surface reaction CH3N(CH)CH_ads → CH3NCH_ads + CH_ads over Mo(110) by rev-vdW-DF2 → N-C distance in the transition state (breaking bond) 1.80 Å, magnitude of the transition state's imaginary frequency (rigid slab) 573 cm-1, net Bader charge on the adsorbate in the transition state -1.47 e, zero-point correction to the forward barrier -0.09 eV
gas-phase reaction Zn(C2H5)(acac) → ZnH(acac) + C2H4, acac: acetylacetonate by transition-state theory on PBE0-D3(BJ) with Lindemann falloff (remark: the same calculation in ωB97M-V missed its lab check on main-group rates) → log10 of the rate constant in s⁻¹ (300 °C, in 100 Pa of N2) -5.6
clean (110) surface of tungsten, reaction Hf(OtBu)4 → C16H35HfO4* + H* (by C-H scission; Hf(OtBu)4 = tetrakis(tert-butoxo)hafnium) at a full inhibitor layer of 3-hexyne (bound by hexyne → C6H9* + ½ H2; 3.4 per nm²), surface cell area 1.48 nm², p = 10 Pa by transition-state theory on r2SCAN+rVV10 (remark: not checked against measurements; with estimated vibrations) → Arrhenius activation energy of the reaction from the adsorbed state (250 °C) 2.54 eV, log10 of the prefactor of the reaction from the adsorbed state in s⁻¹ (250 °C) 9.7, log10 of the rate constant of the reaction from the adsorbed state in s⁻¹ (250 °C) -14.7, log10 of the reverse rate constant in s⁻¹ (250 °C) 8.8, log10 of the reaction probability per collision (250 °C) -28.4
diamond-cubic Ge [Fd-3m], In on Ge's site, charge -1, no free-carrier scattering, 1e20 defects/cm³ by PBEsol (partly with r2SCAN force constants) + T-matrix and Boltzmann transport (remark: the same calculation in r2SCAN missed its lab check on dopants that give free carriers; the host's gap nearly or wholly closes in this functional) → mean phonon-defect scattering rate from the force-constant change alone (0.5 THz) 0.017 ns⁻¹, mean phonon-defect scattering rate from the force-constant change alone (1 THz) 0.33 ns⁻¹, mean phonon-defect scattering rate from the force-constant change alone (1.5 THz) 6.6 ns⁻¹, mean phonon-defect scattering rate from the force-constant change alone (2 THz) 63 ns⁻¹, mean phonon-defect scattering rate from the force-constant change alone (3 THz) 32 ns⁻¹, mean phonon-defect scattering rate from the force-constant change alone (4 THz) 1.1 ns⁻¹